Calculated properties

compound & space group & system & method & calculated smallest direct gap [eV] \\
\hline
ZnHfO$_{3}$ & Pnma & - & HSE06 & 4.719 \\
CdZn$_{7}$S$_{6}$Se$_{2}$ & P3m1 & - & PBEsol & 1.334 \\
RbKAuAs & Ama2 & at 6 GPa & LDA & 0.802 \\
K$_{3}$ScCl$_{6}$ & R$\bar{3}$ & uniaxially strained by +2.4% along [0001] & r2SCAN & 4.699 \\